{"compound": "CsAu2P", "space_group": "Cmcm", "method": "PBEsol", "volume [Å³/atom]": 30.7}
{"compound": "barium copper oxide BaCu2O4", "space_group": "I41/a, No. 88", "system": "neutral Ba vacancy, vs. pure elements, 28 atoms/cell", "method": "PBEsol", "defect formation energy [eV]": 8.77}
{"compound": "BaPt3", "space_group": "R-3m", "method": "PBEsol", "volume [Å³/atom]": 24.0}
{"compound": "palladium monotelluride (PdTe)", "system": "thin (11-20)-oriented layer, slab thickness of about 10 Å", "method": "r²SCAN+rVV10", "density of states within about 0.2 eV of the Fermi level [states/eV per atom]": 0.559}
{"compound": "AgCu4Al3", "space_group": "Pmma", "system": "neutral B interstitial, 32-atom cell", "method": "r2SCAN", "density of states within about 0.4 eV of the Fermi level [states/eV per atom]": 0.206}
{"compound": "F1 Ga1 S1", "space_group": "Pnnm, No. 58", "system": "free-standing 2D crystal, number of layers: 1", "method": "HISS", "mean electron mass [m_e]": 0.35}
{"compound": "La8Ir5Ni", "space_group": "I-4", "system": "neutral Ir vacancy (site 1 of 2), 28-atom cell", "method": "HSE06", "density of states within about 0.4 eV of the Fermi level [states/eV per atom]": 0.468}
{"compound": "intermetallic Ti2V4W3", "space_group": "P-3m1, No. 164", "system": "(10-10) surface, 11.3 Å slab", "method": "HSE06", "density of states within about 0.2 eV of the Fermi level [states/eV per atom]": 0.895}
{"compound": "intermetallic SrNiAl2", "space_group": "R3m, No. 160", "system": "Ag substitutional on Ni, 7.69% Ag substitution", "method": "r²SCAN+SOC", "density of states within about 0.4 eV of the Fermi level [states/eV per atom]": 0.537}
{"compound": "BaSrPt2Al3", "space_group": "Cm", "method": "r2SCAN", "volume [Å³/atom]": 23.2}
{"compound": "Cd4 S6 Se1 Zn3", "space_group": "R3m, No. 160", "system": "neutral Cd vacancy (site 2 of 4), vs. pure elements, 42 atoms/cell", "method": "r²SCAN+D3(BJ)", "remark": "doubtful: it includes the strain energy of another functional's geometry", "defect formation energy [eV]": 4.36}
{"compound": "calcium manganese nickel germanide Ca2MnNi4Ge3", "space_group": "C222, No. 21", "method": "PBEsol", "remark": "not the ground state", "lattice constant a [Å]": 5.601, "lattice constant b [Å]": 5.609, "lattice constant c [Å]": 9.975}
{"compound": "titanium niobium carbide TiNb4C4", "space_group": "I4/m, No. 87", "system": "neutral Nb on the Ti site, periodic cell with 36 atoms", "method": "r²SCAN+D3(BJ)", "density of states within about 0.4 eV of the Fermi level [states/eV per atom]": 0.404}
{"compound": "Ge1 S4 Se4 Sn3", "system": "neutral Se vacancy (site 1 of 4) in a sheet, periodic cell with 36 atoms", "method": "SCAN+rVV10", "electron affinity [eV]": 5.16}
{"compound": "Mn2 N1 P1 Y1", "space_group": "Cmcm, No. 63", "method": "PBEsol+DMFT", "largest lasting moment of a d shell in the paramagnet [μB]": 0.822, "largest instantaneous moment of a d shell [μB]": 2.130}
{"compound": "Sr3Ag2Ga7", "space_group": "C2/m", "system": "neutral Ga vacancy (site 1 of 3), 36-atom cell, from the pure elements", "method": "HSE06", "remark": "doubtful: it includes the strain energy of another functional's geometry", "defect formation energy [eV]": 1.35}
{"compound": "Ba1 S1 Se1", "space_group": "Cmcm, No. 63", "system": "neutral Se vacancy, vs. pure elements, 30 atoms/cell", "method": "HSE06+D3(BJ)", "remark": "doubtful: it includes the strain energy of another functional's geometry", "defect formation energy [eV]": 0.57}
{"compound": "H2 Na1 O4 S2", "space_group": "C2, No. 5", "system": "Br substitutional on S (3-fold site), substituted fraction x = 1/8", "method": "PBEsol", "net spin moment of the cell [μB]": 1, "largest spin moment on one atom [μB]": 0.305}
{"compound": "yttrium ruthenium phosphide YRuP", "space_group": "P-62m, No. 189", "method": "r2SCAN", "density of states within about 0.4 eV of the Fermi level [states/eV per atom]": 0.301}
{"compound": "Mg4 O16 Te3 W1", "space_group": "C2, No. 5", "method": "BEEF-vdW", "remark": "doubtful: it includes the strain energy of another functional's geometry", "energy of formation [eV/atom]": -1.85}
{"compound": "intermetallic Sc5Au4In", "space_group": "P4/mmm, No. 123", "system": "(101) surface, 13.2 Å slab", "method": "r2SCAN", "work function [eV]": 3.66}
{"compound": "Be1 Ge1 N2", "space_group": "Pna21, No. 33", "system": "(010) surface, 5.9 Å slab", "method": "PBEsol", "electron affinity [eV]": 3.65}
{"compound": "palladium silver oxide Pd4AgO8", "space_group": "C2/m, No. 12", "system": "(110) surface, 15.6 Å slab", "method": "r²SCAN+rVV10", "density of states within about 0.2 eV of the Fermi level [states/eV per atom]": 0.417}
{"compound": "As4 Ga5 Sb1", "space_group": "I-4, No. 82", "system": "(100) surface, 18.2 Å slab", "method": "PET-OMat-S+D3(BJ) (machine-learned potential)", "surface energy [J/m2]": 0.98}
{"compound": "intermetallic Cu17In2", "space_group": "R-3m, No. 166", "method": "BEEF-vdW", "density of states within about 0.4 eV of the Fermi level [states/eV per atom]": 0.333}
{"compound": "platinum digermanide (PtGe2)", "space_group": "Pnnm, No. 58", "system": "(110) surface, 16.9 Å slab", "method": "r²SCAN+SOC", "density of states within about 0.4 eV of the Fermi level [states/eV per atom]": 0.328}
{"compound": "FeGa3", "space_group": "P42/mnm", "system": "Br substituting for Ga (3-fold site), 1 in 24", "method": "r2SCAN", "remark": "doubtful", "net spin moment of the cell [μB]": 2, "largest spin moment on one atom [μB]": 1.351}
{"compound": "hafnium zinc indium carbide Hf4ZnInC2", "space_group": "P-6m2, No. 187", "system": "(11-20) surface, 8.2 Å slab", "method": "PBEsol", "work function [eV]": 3.29}
{"compound": "ruthenium bismuth arsenide RuBiAs", "space_group": "P21/c, No. 14", "system": "(010) surface, 6.4 Å slab", "method": "HSE06", "work function [eV]": 4.43}
{"compound": "As3 Ga4 In1 Sb2", "space_group": "R3m, No. 160", "system": "(11-20) surface, 4.2 Å slab", "method": "r2SCAN", "mean distance to the nearest neighbour [Å]": 2.482, "distance between the film's outermost nuclei [Å]": 2.882, "shortest distance between two atoms [Å]": 2.393}
{"compound": "intermetallic Nb4VMn5", "space_group": "P4/mmm, No. 123", "system": "(110) surface, 8.5 Å slab", "method": "PBEsol", "remark": "doubtful", "density of states within about 0.2 eV of the Fermi level [states/eV per atom]": 0.892, "spin polarisation near the Fermi level [%]": -17.10, "largest spin moment on one atom [μB]": 1.425}
{"compound": "intermetallic YZr3Al8", "space_group": "P3m1, No. 156", "system": "Na substitutional on Zr (next to 12 Al, 3 Y and 1 Zr), substituted fraction x = 1/9", "method": "HSE06", "density of states within about 0.4 eV of the Fermi level [states/eV per atom]": 0.261}